DFT results

compound; system; theory; remark; result
bare (0001)-oriented β-Si3N4 surface; "C atom (in C4H11NSi; bonded to 3 H and Si) of reacted SiMe3(NMe2) (split into C4H11NSi (on N and Si), H (on N) and CH3 (on Si)), areal coverage of 0.67 per square nanometer"; r²SCAN on r²SCAN+rVV10 geometries; "the surface is metastable, as it has a lower form; other products may be lower"; "ground-state partial charge on C from Bader analysis -0.69 e; net Bader charge of the core-ionized carbon atom, core-hole charge included -1.40 e; Bader electrons gained by the adsorbate upon core-hole creation (overestimates the charge transfer) 0.21"
bare TiN(100) surface; "C atom (bonded to 3 H and N; one of 6 alike) of intact adsorbed SiH(NMe2)3, areal coverage of 0.86 per square nanometer"; r²SCAN on r²SCAN+rVV10 geometries; -; "ground-state partial charge on C from Bader analysis 0.33 e; initial-state ΔBE(C 1s) range across like atoms (max − min) 0.38 eV"